[HSE06-D3(BJ)//r2SCAN+rVV10] (110) face of In0.5Ga0.5As with no preadsorbed species, etch step *GaF + HF(g) → *GaF-F + H (on 1 As) (HF splitting its H-F bond; once the site has reacted with 1 HF), 1.46 nm² cell (remark: its k-points omit Γ, so the gap may be too wide; the alloy is an ordered stand-in): computed gap of the thin slab with its surface states (before the step) = 2.01 eV, highest occupied level of the slab (before the step, relative to vacuum) = -5.75 eV, lowest unoccupied level of the slab (before the step, relative to vacuum) = -3.73 eV, computed gap of the thin slab with its surface states (at the transition state) = 2.02 eV, computed gap of the thin slab with its surface states (with the products adsorbed) = 2.02 eV
[r2SCAN+rVV10] Si(110), with one H on each top Si atom, etch step (*Si)(*SiH)2Si• + HCl(g) → (*Si)(*SiH)2SiCl + H(g) (the dangling bond taking Cl from HCl), 1.25 nm² cell (remark: its k-points omit Γ, so the gap may be too wide): computed gap of the thin slab with its surface states (before the step) = 1.21 eV, computed gap of the thin slab with its surface states (after the step, with any gaseous product gone) = 2.08 eV
[HSE06-D3(BJ)//r2SCAN+rVV10] AlN(0001) under H coverage, reaction N2H4(g) + H* → N2H3* + H2(g) (exchange with a surface group; the molecule's H atom bonds to the surface group's H atom, and the rest of the molecule stays on the surface) at a surface Al atom, H on three top atoms in four, 1.00 nm² cell (remark: its k-points omit Γ, so the gap may be too wide): computed gap of the thin slab with its surface states (before the step) = 4.84 eV, highest occupied level of the slab (before the step, relative to vacuum) = -8.65 eV, lowest unoccupied level of the slab (before the step, relative to vacuum) = -3.81 eV, computed gap of the thin slab with its surface states (at the transition state) = 5.08 eV
[HSE06-D3(BJ)//r2SCAN+rVV10] amorphous Si2N2O terminated with 1.7 NH2, 3.4 OH and 3.4 NH groups per nm², etch step (*N)(*O)2Si(OH) + H2O(g) → (*N)(*O)Si(OH)2 + *OH (H2O breaking the Si-O back bond, with a neighbouring group of the surface as the proton's relay), at the Si that starts bonded to O at 1.62, O at 1.63, O at 1.63 and N at 1.71 Å, whose 1.63 Å bond breaks, 1.18 nm² cell (remark: one patch of a glass that a learned potential made; one site of one small amorphous model; the surface is metastable, as it has a lower form): computed gap of the thin slab with its surface states (before the step) = 5.24 eV, highest occupied level of the slab (before the step, relative to vacuum) = -6.43 eV, lowest unoccupied level of the slab (before the step, relative to vacuum) = -1.19 eV
[HSE06-D3(BJ)//r2SCAN+rVV10] α-cristobalite SiO2(101) with 4.9 NH2 per nm², etch step (*O)2SiF2 + HF(g) + NH3(g) → (*O)SiF3 + *OH + NH3(g) (HF breaking the Si-O back bond, with NH3 as the proton's relay; once the site has reacted with 1 HF), 1.63 nm² cell (remark: the saddle covers only part of the step; the surface is metastable, as it has a lower form): computed gap of the thin slab with its surface states (at the transition state) = 6.02 eV
[HSE06-D3(BJ)//r2SCAN+rVV10] hydroxylated wurtzite ZnO(0001) bearing 5.6 bridging OH groups per nm², reaction O-H* + BCl3 → O-BCl2* + HCl (first ligand exchange), 1.08 nm² cell (remark: the polar slab has an unscreened field): computed gap of the thin slab with its surface states (before the step) = 2.82 eV, highest occupied level of the slab (before the step, relative to vacuum) = -4.97 eV, lowest unoccupied level of the slab (before the step, relative to vacuum) = -2.15 eV
[r2SCAN+rVV10] (111)-oriented germanium in which every top surface atom carries one H atom, etch step (*Ge)3GeH + NF2(g) → (*Ge)3Ge• + NHF2(g) (NF2• taking H), 1.25 nm² cell (remark: its k-points omit Γ, so the gap may be too wide): computed gap of the thin slab with its surface states (before the step) = 1.49 eV, computed gap of the thin slab with its surface states (at the transition state) = 0.46 eV, computed gap of the thin slab with its surface states (after the step, with any gaseous product gone) = 0.56 eV
[HSE06-D3(BJ)//r2SCAN+rVV10] (111) face of Cu2O with no preadsorbed species, etch step *Cu + *OH + HCl(g) → *Cu-Cl + H2O(g) (HCl turning OH into H2O; once the site has reacted with 1 HCl), 1.24 nm² cell (remark: the surface is metastable, as it has a lower form): computed gap of the thin slab with its surface states (before the step) = 1.94 eV, highest occupied level of the slab (before the step, relative to vacuum) = -5.88 eV, lowest unoccupied level of the slab (before the step, relative to vacuum) = -3.93 eV
[r2SCAN+rVV10] diamond(100)-(2×1), with one H on each dimer atom, etch step (*C)2(*CH)CH + HF(g) → (*C)2CHF + *CH2 (HF breaking the C-C dimer bond), 1.01 nm² cell (remark: its k-points omit Γ, so the gap may be too wide): computed gap of the thin slab with its surface states (before the step) = 4.35 eV, computed gap of the thin slab with its surface states (at the transition state) = 2.18 eV, computed gap of the thin slab with its surface states (with the products adsorbed) = 4.36 eV
[r2SCAN+rVV10] monoclinic ZrO2(-111) hydroxylated to 4.5 bridging OH/nm², reaction O-Ti(OiPr)3* + H2O → O-Ti(OH)(OiPr)2* + iPrOH (co-reactant's ligand exchange; following O-H* + Ti(OiPr)4 → O-Ti(OiPr)3* + iPrOH; the grafted Ti is bonded to two O of the surface), 1.33 nm² cell: computed gap of the thin slab with its surface states (before the step) = 4.12 eV, computed gap of the thin slab with its surface states (at the transition state) = 3.47 eV, computed gap of the thin slab with its surface states (after the step, with any gaseous product gone) = 4.09 eV
[r2SCAN+rVV10] β-Si3N4(0001) with F and NH coverages of 6.0 and 6.0 nm⁻², etch step (*N)SiF3 + HF(g) + NH3(g) → *NH + NH3(g) + SiF4(g) (HF breaking the last Si-N back bond, with NH3 as the proton's relay; once the site has reacted with 2 HF), 1.50 nm² cell (remark: one edge is a state of the slab's back): computed gap of the thin slab with its surface states (before the step) = 4.62 eV, computed gap of the thin slab with its surface states (after the step, with any gaseous product gone) = 4.61 eV
[HSE06-D3(BJ)//r2SCAN+rVV10] (0001) surface of α-Al2O3, hydroxylated with 15.3 bridging OH per nm², reaction O-Al(NMe2)2* + H2O → O-Al(NMe2)(OH)* + HNMe2 (co-reactant's ligand exchange; following O-H* + Al(NMe2)3 → O-Al(NMe2)2* + HNMe2; the grafted Al is bonded to one O and one OH of the surface), 1.37 nm² cell: computed gap of the thin slab with its surface states (before the step) = 4.31 eV, highest occupied level of the slab (before the step, relative to vacuum) = -5.13 eV, lowest unoccupied level of the slab (before the step, relative to vacuum) = -0.82 eV, computed gap of the thin slab with its surface states (after the step, with any gaseous product gone) = 4.54 eV, highest occupied level of the slab (after the step, with any gaseous product gone, relative to vacuum) = -5.39 eV, lowest unoccupied level of the slab (after the step, with any gaseous product gone, relative to vacuum) = -0.84 eV
[HSE06-D3(BJ)//r2SCAN+rVV10] GaN(10-10) slab whose top Ga atoms each carry one NH2 and whose top N atoms each carry one H, reaction N-GaMe2* + N2H4 → N-GaMe(NHNH2)* + CH4 (co-reactant's ligand exchange; following N-H* + GaMe3 → N-GaMe2* + CH4; the grafted Ga is bonded to one N and one NH2 of the surface), 0.99 nm² cell: computed gap of the thin slab with its surface states (before the step) = 3.57 eV, highest occupied level of the slab (before the step, relative to vacuum) = -5.83 eV, lowest unoccupied level of the slab (before the step, relative to vacuum) = -2.27 eV, computed gap of the thin slab with its surface states (after the step, with any gaseous product gone) = 3.57 eV, highest occupied level of the slab (after the step, with any gaseous product gone, relative to vacuum) = -5.84 eV, lowest unoccupied level of the slab (after the step, with any gaseous product gone, relative to vacuum) = -2.27 eV
[HSE06-D3(BJ)//r2SCAN+rVV10] otherwise clean GaP(001)-2×4 with mixed dimers, reaction H2(g) + Cl* → H* + HCl(g) (exchange with a surface group; the molecule's H atom bonds to the surface group's Cl atom, and the rest of the molecule stays on the surface) at a surface Ga atom, a neighbouring P bears H, 2.36 nm² cell (remark: its k-points omit Γ, so the gap may be too wide): computed gap of the thin slab with its surface states (before the step) = 1.94 eV, highest occupied level of the slab (before the step, relative to vacuum) = -5.41 eV, lowest unoccupied level of the slab (before the step, relative to vacuum) = -3.47 eV, computed gap of the thin slab with its surface states (after the step, with any gaseous product gone) = 1.93 eV, highest occupied level of the slab (after the step, with any gaseous product gone, relative to vacuum) = -5.09 eV, lowest unoccupied level of the slab (after the step, with any gaseous product gone, relative to vacuum) = -3.16 eV
[HSE06-D3(BJ)//r2SCAN+rVV10] amorphous InGaZnO4 with 6.9 × 10¹⁴ OH groups/cm², reaction O-H* + W(NtBu)2(NMe2)2 → O-W(NtBu)2(NMe2)* + HNMe2 (first ligand exchange), 1.16 nm² cell (remark: crowded by its periodic images; one patch of a glass that a learned potential made): computed gap of the thin slab with its surface states (at the transition state) = 2.05 eV
[HSE06-D3(BJ)//r2SCAN+rVV10] 4H-polytype SiC(0001) carrying one OH on every surface Si atom, reaction O-H* + Si2Cl6 → O-Si(SiCl3)Cl2* + HCl (first ligand exchange; SiCl3 = trichlorosilyl), 0.98 nm² cell (remark: on the hexagonally stacked one of this polytype's two terraces): computed gap of the thin slab with its surface states (before the step) = 3.38 eV, highest occupied level of the slab (before the step, relative to vacuum) = -6.31 eV, lowest unoccupied level of the slab (before the step, relative to vacuum) = -2.92 eV, computed gap of the thin slab with its surface states (after the step, with any gaseous product gone) = 3.38 eV, highest occupied level of the slab (after the step, with any gaseous product gone, relative to vacuum) = -6.96 eV, lowest unoccupied level of the slab (after the step, with any gaseous product gone, relative to vacuum) = -3.58 eV
[r2SCAN+rVV10] (110) face of InAs with no preadsorbed species, etch step *AsH + HF(g) → F (on 1 In) + *AsH-H (HF splitting its H-F bond; once the site has reacted with 1 HF), 1.57 nm² cell (remark: its k-points omit Γ, so the gap may be too wide; the product is barely a minimum): computed gap of the thin slab with its surface states (with the products adsorbed) = 1.70 eV
[HSE06-D3(BJ)//r2SCAN+rVV10] Si0.5Ge0.5(100) with each Si–Ge dimer capped by OH at Si and H at Ge, alternating sides along the row, etch step (*GeH)(*Si)2Si(OH) + HF(g) + H2O(g) → (*GeH)(*Si)SiF(OH) + *SiH + H2O(g) (HF breaking the Si-Si back bond, with H2O as the proton's relay), at the Si that starts bonded to O at 1.66, Si at 2.35, Si at 2.36 and Ge at 2.47 Å, whose 2.35 Å bond breaks, 1.22 nm² cell (remark: its k-points omit Γ, so the gap may be too wide; one random arrangement of the alloy; other bonds change too): computed gap of the thin slab with its surface states (after the step, with any gaseous product gone) = 2.05 eV, highest occupied level of the slab (after the step, with any gaseous product gone, relative to vacuum) = -5.12 eV, lowest unoccupied level of the slab (after the step, with any gaseous product gone, relative to vacuum) = -3.07 eV
[r2SCAN+rVV10] bare β-Ga2O3(010), etch step Cl2(g) → Cl (on 1 O) + Cl (on 2 Ga), with the surface's O-Ga formed (Cl2 breaking its Cl-Cl bond), 1.37 nm² cell (remark: the surface is metastable, as it has a lower form): computed gap of the thin slab with its surface states (before the step) = 1.87 eV, computed gap of the thin slab with its surface states (at the transition state) = 1.84 eV, computed gap of the thin slab with its surface states (with the products adsorbed) = 1.82 eV
[r2SCAN+rVV10] monolayer WS2, etch step F2(g) → 2 F (together on 1 S) (F2 breaking its F-F bond), 1.39 nm² cell (remark: its k-points omit Γ, so the gap may be too wide): computed gap of the thin slab with its surface states (before the step) = 2.11 eV, computed gap of the thin slab with its surface states (with the products adsorbed) = 1.69 eV
[HSE06-D3(BJ)//r2SCAN+rVV10] (110) face of GaAs with no preadsorbed species, etch step F2(g) → F (on 1 As) + F (on 1 Ga) (F2 breaking its F-F bond), 1.35 nm² cell (remark: its k-points omit Γ, so the gap may be too wide): computed gap of the thin slab with its surface states (before the step) = 2.03 eV, highest occupied level of the slab (before the step, relative to vacuum) = -5.70 eV, lowest unoccupied level of the slab (before the step, relative to vacuum) = -3.67 eV, computed gap of the thin slab with its surface states (with the products adsorbed) = 2.06 eV
[HSE06-D3(BJ)//r2SCAN+rVV10] (110) face of InP with no preadsorbed species, etch step *PH + HCl(g) → Cl (on 1 In) + *PH-H (HCl splitting its H-Cl bond; once the site has reacted with 1 HCl), 1.47 nm² cell (remark: its k-points omit Γ, so the gap may be too wide): computed gap of the thin slab with its surface states (before the step) = 2.28 eV, highest occupied level of the slab (before the step, relative to vacuum) = -6.17 eV, lowest unoccupied level of the slab (before the step, relative to vacuum) = -3.88 eV, computed gap of the thin slab with its surface states (at the transition state) = 2.30 eV, computed gap of the thin slab with its surface states (with the products adsorbed) = 2.30 eV
[HSE06-D3(BJ)//r2SCAN+rVV10] bare bixbyite Y2O3(111), etch step *OH + *OH → *O + H2O(g) (H2O forming from OH and a neighbouring OH; once the site has reacted with 2 HBr), 1.94 nm² cell: computed gap of the thin slab with its surface states (after the step, with any gaseous product gone) = 4.29 eV, highest occupied level of the slab (after the step, with any gaseous product gone, relative to vacuum) = -6.88 eV, lowest unoccupied level of the slab (after the step, with any gaseous product gone, relative to vacuum) = -2.59 eV
[HSE06-D3(BJ)//r2SCAN+rVV10] fluorinated bixbyite In2O3(111), with 10.1 F per nm², etch step *InF3 + *O + HF(g) + H2O(g) → *InF3-F + *O-H + H2O(g) (HF splitting its H-F bond over InF3 and O, with H2O as the proton's relay), at a site with one In that starts bonded to O at 2.09, O at 2.17, O at 2.29, F at 2.11, F at 2.16 and F at 2.24 Å, 1.78 nm² cell (remark: one edge is a state of the slab's back; the surface has many forms, and lower ones may exist): computed gap of the thin slab with its surface states (before the step) = 2.50 eV, highest occupied level of the slab (before the step, relative to vacuum) = -8.45 eV, lowest unoccupied level of the slab (before the step, relative to vacuum) = -5.96 eV, computed gap of the thin slab with its surface states (at the transition state) = 2.52 eV
[HSE06-D3(BJ)//r2SCAN+rVV10] H-covered diamond(111), neutral N atom on C's site, 0.88 nm² cell (remark: a carrier lies partly on the slab's underside; includes a rearrangement of the surface; its k-points omit Γ, so the gap may be too wide): computed gap of the thin slab with its surface states (with N in the second atomic layer) = 1.63 eV, highest occupied level of the slab (with N in the second atomic layer, relative to vacuum) = -2.32 eV, lowest unoccupied level of the slab (with N in the second atomic layer, relative to vacuum) = -0.69 eV, computed gap of the thin slab with its surface states (with N in the third atomic layer) = 1.90 eV, highest occupied level of the slab (with N in the third atomic layer, relative to vacuum) = -2.83 eV, lowest unoccupied level of the slab (with N in the third atomic layer, relative to vacuum) = -0.94 eV
[HSE06-D3(BJ)//r2SCAN+rVV10] −1.5% biaxially strained Si(001)-2×1 with H termination, neutral In atom on Si's site, 2.29 nm² cell (remark: its electronic state is in doubt; its k-points omit Γ, so the gap may be too wide): computed gap of the thin slab with its surface states (with In in the third atomic layer (between the dimer rows)) = 0.45 eV, highest occupied level of the slab (with In in the third atomic layer (between the dimer rows), relative to vacuum) = -5.22 eV, lowest unoccupied level of the slab (with In in the third atomic layer (between the dimer rows), relative to vacuum) = -4.77 eV, computed gap of the thin slab with its surface states (with In in the third atomic layer (under a dimer row)) = 0.45 eV, highest occupied level of the slab (with In in the third atomic layer (under a dimer row), relative to vacuum) = -5.26 eV, lowest unoccupied level of the slab (with In in the third atomic layer (under a dimer row), relative to vacuum) = -4.81 eV
[HSE06-D3(BJ)//r2SCAN+rVV10] anatase-phase TiO2(101) after fluorination, with 5.2 nm⁻² terminal F and 5.2 nm⁻² bridging F, etch step *TiF2 + HCl(g) → *TiF2-Cl + H (on 1 O) (HCl splitting its H-Cl bond), 1.16 nm² cell: computed gap of the thin slab with its surface states (before the step) = 4.07 eV, highest occupied level of the slab (before the step, relative to vacuum) = -10.55 eV, lowest unoccupied level of the slab (before the step, relative to vacuum) = -6.48 eV, computed gap of the thin slab with its surface states (at the transition state) = 2.96 eV, computed gap of the thin slab with its surface states (with the products adsorbed) = 2.89 eV